Computed values

Within MACE-MPA-0 (machine-learned potential), ordered Hf₀.₅Ti₀.₅N in Pmmn, #59 is found to have an energy of formation of -1.79 eV/atom.
The (100) surface of NbMo2 in Fmmm (6.3 Å film) was studied in GGA-PBEsol, where its work function equals 3.89 eV.
Within GGA-PBE, CuPt in P4/mmm, #123 is found to have a volume of 13.9 Å³/atom.
Within MACE-MPA-0 (machine-learned potential), a neutral In vacancy in AlInO₃ in R32, #155 (40-site supercell, all Δμ = 0 relative to the elemental phases) is found to have a defect formation energy of 6.35 eV.
A neutral Cu antisite on the Ag site in AgBr₄Cu₃ in P-42m, #111 (-2% biaxial strain in the (001) plane of the ordered structure, 32-atom supercell, referenced to the pure elements) was studied in MACE-MPA-0 (machine-learned potential), where its defect formation energy equals 0.18 eV.
The (001) surface of FeSb₂ in Pnnm, #58 (7.8 Å slab) was studied in DFT-LDA (remark: doubtful: it includes the strain energy of another functional's geometry), where its surface energy equals 1.40 J/m2.
The (11-20) surface of Y2ScInN4 in R-3m (6.7 Å film) was studied in HSEsol, where its theoretical smallest direct gap equals 1.960 eV.
Within HSE06@PBE, a sheet of As4SeS5 is found to have an electron affinity of 3.43 eV.